DFT results

- Pd2 Ta1 (space group Immm), +3.6% biaxial strain in the (001) plane, other dimensions held: HSE06 (remark: doubtful: the average over energy may be far from the value at the Fermi level itself, and can even change the other way) DOS near E_F (about ±0.2 eV) 0.477 states/eV per atom
- As4 Be1 Cd1 Ge2 (space group I-4), +2% uniaxial strain along [001]: r2SCAN strain energy 2.224 meV per atom, uniaxial stress σ (positive in tension) 1.605 GPa
- Cu1 Li1 Zn2 (space group P63/mmc): PBEsol computed electronic band gap 0.00 eV
- Au2 Pt1 (space group C2/m), +2.4% uniaxial strain along [100], other dimensions held: CHGNet 0.3.0 (machine-learned potential) (remark: without LO-TO splitting) highest Γ-point phonon frequency 99 cm⁻¹
- CsKH2S2 (space group Pm), -2% biaxial strain in the (100) plane: r2SCAN lowest zone-center optical phonon frequency (negative if imaginary) 18.17 cm⁻¹, average high-frequency dielectric constant 2.713, n_∞ (orientational average) 1.647
- Cu1 O3 Sr2 (space group Immm): LDA DOS near E_F (about ±0.2 eV) 0.119 states/eV per atom
- B1 Ga1 N1 P1 (space group P3m1), -4.5% biaxial strain in the (10-10) plane: r2SCAN mean atomic volume 11.0 Å3/atom
- K2 Li2 O4 Pb1 (space group C2/m): HSE06 mean atomic volume 13.5 Å3/atom
- AlB2-type MgB2 (space group P6/mmm), +3% uniaxial strain along [11-20], other dimensions held: r2SCAN mean NN distance 2.013 Å, minimum distance from Mg to its nearest neighbors 2.495 Å, first-shell Mg bond distance (max.) 2.524 Å
- Ge3 La4 Sn1 (space group Cm), -3% biaxial strain in the (010) plane: r2SCAN lowest zone-center optical phonon frequency (negative if imaginary) 61.35 cm⁻¹
- Ti2PdB2 (space group Cmmm): HSE06 (remark: without LO-TO splitting) highest Γ-point phonon frequency 838 cm⁻¹
- Br2 Ca1 Cl4 Pb2 (space group Cm): r2SCAN50 (remark: doubtful: it includes the strain energy of another functional's geometry) ΔE_mix vs. C2/m CaPb2Br6 and C2/m CaPb2Cl6 -0.163 meV per atom